With r²SCAN+rVV10 with dielectric-dependent hybrid r²SCAN band edges, we obtain for GaP(110)/AlGaAs2(112) [zincblende (110)], coincidence cell 2 (remark: not checked against measurements) a valence band offset (GaP relative to AlGaAs2) of -0.26 eV and a conduction band offset (GaP relative to AlGaAs2) of 0.18 eV. With r²SCAN+rVV10, we obtain for Fm-3m BaF2(111) on Fm-3m TiC(100) (remark: an idealized interface; this method failed its lab check) a relaxed-ion inverse interface capacitance of 0.2 m²/F and a static EOT adder with relaxed ions of 0.1 angstrom.